{"formula": "α-quartz SiO2", "sg": "P3221", "case": "F on O's site next to Sn on Si's site, charge 0, spin 1/2, about C1 symmetry, nucleus: O with 2 Si at 1.62 to 1.63 Å, 2.75 Å from the atom with the most spin", "xc": "r2SCAN on HSE06 geometries", "¹⁷O nuclear quadrupole coupling e²Qq/h [MHz]": -5.08, "N↑ − N↓ in the atom's Voronoi cell [electrons]": 0.088}
{"formula": "monoclinic HfO2", "sg": "P21/c", "case": "Cr on Hf's site, charge -1, spin 3/2, about C1 symmetry, nucleus: O with 1 Cr at 1.92 Å and 2 Hf at 2.02 to 2.11 Å, 1.92 Å from the atom with the most spin", "xc": "r2SCAN on HSE06 geometries", "¹⁷O nuclear quadrupole coupling e²Qq/h [MHz]": -2.06, "N↑ − N↓ in the atom's Voronoi cell [electrons]": 0.032}